r²SCAN+U run on NiU3O10 (space group P-1) finished: root mean square displacement (RMSD) of O along the crystallographic a axis at 298 K = 0.100 Å, u_rms(O) along b at 298 K = 0.101 Å, rms vibrational amplitude of oxygen in the c direction at 298 K = 0.099 Å